Simulation summary

With harmonic transition-state theory on optB88-vdW//rev-vdW-DF2, we obtain for the H-transfer step from adsorbed CH3CH2C(O)CHCCHCHCH to the Ru(0001) surface, CH3CH2C(O)CHCCHCHCH* → CH3CHC(O)CHCCHCHCH* + H* (remark: the same calculation in rev-vdW-DF2 missed its lab check on barriers) a log10 of the rate constant of the forward reaction in s⁻¹ at 200 °C of 10.8, a log10 of the rate constant of the forward reaction in s⁻¹ at 300 °C of 11.1, a log10 of the rate constant of the forward reaction in s⁻¹ at 400 °C of 11.4 and a log10(k_rev/s⁻¹) at 300 °C, per site at unit coverages of 6.5.

With harmonic transition-state theory on optB88-vdW//rev-vdW-DF2, we obtain for the reaction HN(CH3)2* → N(CH3)2* + H* on Mo(110) (remark: the same calculation in rev-vdW-DF2 missed its lab check on barriers) a log10 of the rate constant of the forward reaction in s⁻¹ at 200 °C of 5.3, a log10 of the rate constant of the forward reaction in s⁻¹ at 300 °C of 6.6, a log10 of the rate constant of the forward reaction in s⁻¹ at 400 °C of 7.6, a log10(k_rev/s⁻¹) at 300 °C, per site at unit coverages of -0.8 and a log10 of the reactive sticking coefficient at 300 °C of 0.0.